(110)-oriented silicon in which every top surface atom carries one H atom, etch step (*Si)(*SiH)SiI2 → the surface without it + SiI2(g) (SiI2 leaving; once the site has reacted with 1 HI), 1.25 nm² slab model by HSE06-D3(BJ)//r²SCAN+rVV10 with a ωB97M-V cluster correction (remark: not checked against measurements) -> ΔE to the adsorbed products, before desorption 0.42 eV
bare TiN(100) surface, ordered monolayer of the phosphonic acid C6H6F9O3P (R-PO(OH)2 → RPO3H* + ½ H2, R = 1H,1H,2H,2H-perfluorohexyl), 3.2 molecules per square nanometre, with 2 in the computational cell by rev-vdW-DF2 -> number of gauche defects in the tails 0 per cell, average number of bonds anchoring the adsorbate to the surface 2 per molecule, average adsorbate–substrate bond length d(O–Ti) 2.09 Å